BaHfSe$_{3}$ in No. 63, (110) surface, 10.0 Å film by HSE06 hybrid DFT => surface energy 0.3 J/m2
Nb$_{4}$AgAu$_{11}$ in No. 42, close pair by r2SCAN meta-GGA => minimum distance between the two silver atoms 2.872 angstrom